Simulation summary

Mg<sub>6</sub>Ga<sub>3</sub>Si<sub>2</sub>Ge (C2) by PET-OMAD-S (machine-learned potential) => volume 19.2 Å3/atom
Mg<sub>4</sub>Zn<sub>2</sub>In (R-3m) by BEEF-vdW => volume 21.8 Å3/atom